First-principles data

## 4H-silicon carbide, F–As complex (F_C–As_Si)
r²SCAN results
transition level above valence band (+2/+1): 1.50 eV
transition level above valence band (+1/0): 2.10 eV